formula	case	method	remark	energy of dissociation at 0 K [eV]
gas-phase dissociation ZnH(NEt2)⁻ → Zn(NEt2)⁻ + H	-	ωB97M-V//ωB97X-D3(BJ)	not checked against measurements; the ion is at best metastable	1.83
gas-phase dissociation c-C4H2F4⁻ → C4HF4 (SMILES FC1(F)[C]=CC1(F)F) + H⁻	parent molecule: 3,3,4,4-tetrafluorocyclobutene	ωB97M-V//ωB97X-D3(BJ)	not checked against measurements	4.28